Simulation summary

Crystal	Space group	Case	Theory	Remark	Result
tetragonal Pt2Si	I4/mmm	stoichiometric crystal	r²SCAN + transition-state theory with r²SCAN vibrations	this method missed its lab check on diffusion in compounds; a lower path may exist	activation energy for net-transport (non-tracer) diffusion of Pt in the basal plane at 300 °C 2.43 eV; base-10 logarithm of the in-plane (basal) diffusion coefficient of Pt for net transport rather than tracer motion, in cm²/s, at 100 °C -34.8; base-10 logarithm of the in-plane (basal) diffusion coefficient of Pt for net transport rather than tracer motion, in cm²/s, at 300 °C -23.4; base-10 logarithm of the in-plane (basal) diffusion coefficient of Pt for net transport rather than tracer motion, in cm²/s, at 400 °C -20.2; in-plane (basal) D0 for net mass transport of Pt, non-tracer 0.01 cm²/s; ΔV* for Pt diffusion ⊥ c (net transport, not tracer) 0.76 atomic volumes
Pt2Al3	P-3m1	stoichiometric crystal	r²SCAN + transition-state theory with r²SCAN vibrations	this method missed its lab check on diffusion in compounds; a lower path may exist	activation energy for net-transport (non-tracer) diffusion of Pt in the basal plane at 300 °C 3.79 eV; base-10 logarithm of the in-plane (basal) diffusion coefficient of Pt for net transport rather than tracer motion, in cm²/s, at 100 °C -51.8; base-10 logarithm of the in-plane (basal) diffusion coefficient of Pt for net transport rather than tracer motion, in cm²/s, at 300 °C -33.9; base-10 logarithm of the in-plane (basal) diffusion coefficient of Pt for net transport rather than tracer motion, in cm²/s, at 400 °C -29.0; in-plane (basal) D0 for net mass transport of Pt, non-tracer 0.3 cm²/s; ΔV* for Pt diffusion ⊥ c (net transport, not tracer) -0.22 atomic volumes
cubic PtAl2	Fm-3m	0.2 at.% excess Pt	r²SCAN + transition-state theory with r²SCAN vibrations	this method missed its lab check on diffusion in compounds; a lower path may exist	-d ln D/d(1/kBT) at 300 °C, D being the net-transport (not tracer) diffusivity of Pt 2.58 eV; lg D of Pt at 100 °C, mass-transport diffusivity rather than tracer diffusivity, D in cm² s⁻¹ -38.1; lg D of Pt at 300 °C, mass-transport diffusivity rather than tracer diffusivity, D in cm² s⁻¹ -25.9; lg D of Pt at 400 °C, mass-transport diffusivity rather than tracer diffusivity, D in cm² s⁻¹ -22.5; D0 of Pt for net transport (not tracer diffusion) 0.0006 cm²/s; Va of D_Pt (net-transport diffusivity, not tracer) 0.42 atomic volumes
PtAl	P213	0.2 at.% excess Al	r²SCAN + transition-state theory with r²SCAN vibrations	this method missed its lab check on diffusion in compounds; a lower path may exist	-d ln D/d(1/kBT) at 300 °C, D being the net-transport (not tracer) diffusivity of Pt 2.74 eV; lg D of Pt at 100 °C, mass-transport diffusivity rather than tracer diffusivity, D in cm² s⁻¹ -39.3; lg D of Pt at 300 °C, mass-transport diffusivity rather than tracer diffusivity, D in cm² s⁻¹ -26.4; lg D of Pt at 400 °C, mass-transport diffusivity rather than tracer diffusivity, D in cm² s⁻¹ -22.8; D0 of Pt for net transport (not tracer diffusion) 0.005 cm²/s; Va of D_Pt (net-transport diffusivity, not tracer) 1.01 atomic volumes